DFT results

rev-vdW-DF2 gives ScCp2Cl adsorbed on Al/Sc-terminated Al3Sc(111) precovered with 6.9 CH3 per nm² (slab cell with a surface area of 2.03 nm²) a longest Sc-C bond length in the adsorbate of 2.52 Å, an adsorbate C–C bond length of 1.42 Å and a r(Sc–Cl) within the adsorbate of 2.42 Å.